DFT results

crystal, case, functional, remark, result
"clean, 2×1-reconstructed (001) face of silicon", "band of the Ge-H stretch of GeH bonded to three Si (one mode per cell) at the reacting site after the step SiH4(g) → SiH3* + H* (at neighbouring atoms of two dimers in one row (bare Ge and bare Ge)), 2.4 nm² surface cell", r2SCAN+rVV10, "not checked against measurements; this method's intensities are noisy on Si and Ge, and weak ones by twofold or more; the product may have lower forms", surface-normal component of the infrared intensity per cell 19 km/mol
α-cristobalite SiO₂(101) surface with 4.9 single silanol groups per nm², "band of the O-H stretch of hydrogen-bonded OH bonded to Si (one mode per cell) at the reacting site after the step Hf-O-H* + SiH3(NiPr2) → Hf-O-SiH3* + HNiPr2 (earlier: HfCl4 binds at O-H and loses Cl as HCl, then H2O replaces the grafted group's Cl with OH, releasing HCl (three times)), 1.6 nm² surface cell", PBEsol, "not checked against measurements; the product may have lower forms; rough, from few k-points", "IIR per cell (in-plane, x + y) 1600 km/mol"
β-Si3N4(0001) with 6.0 NH2 and 6.0 NH per nm², "band of the bend of NH bonded to two Si (the lower in wavenumber of 2 such; one mode per cell) at the reacting site before the step N-H* + Hf(NEtMe)4 → N-Hf(NEtMe)3* + HNEtMe, 1.5 nm² cell", r2SCAN+rVV10, not checked against measurements, surface-normal component of the infrared intensity per cell 1.2 km/mol
"hydroxylated m-HfO₂(-111) surface (coverages in nm⁻²: terminal OH 2.3, bridging OH 2.3, H₂O 2.3)", "band of the torsion of OH2 bonded to Hf (3 modes per cell), 1.3 nm² surface cell", r2SCAN+rVV10, not checked against measurements, surface-normal component of the infrared intensity per cell 24 km/mol
GaN(0001) with NH₂ and NH₃ coadsorbed in a 3:1 ratio and occupying all top-layer Ga sites, "band of the rock of NH3 bonded to Ga (mixed with the rock of NH2 bonded to Ga; wag of NH2 bonded to Ga; the lower in wavenumber of 2 such; 5 modes per cell), 1.0 nm² surface cell", PBEsol, not checked against measurements; the slab has an unscreened polarization field, surface-normal component of the infrared intensity per cell 6.5 km/mol
hydroxyl-covered (0001) face of alpha-Al₂O₃ with 15.3 bridged OH groups/nm², "band of the O-H stretch of OH bonded to two Al (the higher in wavenumber of 2 such; 2 modes per cell) at the reacting site before the step O-H* + HfCl4 → O-HfCl3* + HCl, 1.4 nm² surface cell", PBEsol, not checked against measurements, surface-normal component of the infrared intensity per cell 23 km/mol